Q: What does PBEsol give for the (111) facet of Rh<sub>3</sub>Ni in Pm-3m, no. 221 (10.7 Å thick layer)?
A: The work function is 5.24 eV.

Task: estimate the PBEsol result for a thin film exposing the (001) face of AuSn<sub>4</sub> (about 10 Å thick, with silver in place of the outermost tin).
Answer: work function 4.29 eV

Q: What does HSE06 give for the (001) facet of B19 MoRh (19.1 Å thick layer)?
A: The work function is 4.79 eV.

Task: estimate the PBEsol result for the (110) surface of OsRuP4 in P2/m (7.5 Å film).
Answer: work function 5.05 eV